DFT results

Task: estimate the DFT-r2SCAN result for TiNi5Ge (Immm).
Answer: ΔHf -0.36 eV/atom

Task: estimate the DFT-HSE06 result for Cu3Co4O7 (R3m).
Answer: maximum local moment m_max 2.33 μB, magnetization 0.00 T and energetic preference for ferromagnetism over the lowest-lying alternative ordering -117 meV per magnetic atom

Task: estimate the evGW0 result for MgAl2SiN4 (Pc).
Answer: calculated band gap Eg 6.40 eV

Task: estimate the DFT-HSE06 result for AgPF6 (Fm-3m).
Answer: calculated band gap Eg 5.47 eV

Task: estimate the DFT-r2SCAN result for Fe5N (P-6m2).
Answer: maximum local moment m_max 3.06 μB, magnetization 0.00 T, absolute spin polarisation at the Fermi level 0.00 % and energetic preference for ferromagnetism over the lowest-lying alternative ordering -19 meV per magnetic atom

Task: estimate the DFT-r2SCAN result for V2Mn4Si5 (Ibam).
Answer: K0 157 GPa

Task: estimate the DFT-r2SCAN result for a (101)-oriented Sr9La6Al6Re4O35 surface (Immm).
Answer: surface formation energy 1.18 J m⁻²

Q: What does DFT-r2SCAN give for Sr4HfTiO8 (Cmmm)?
A: The shear modulus of elasticity is 77 GPa and the Young's modulus E is 193 GPa.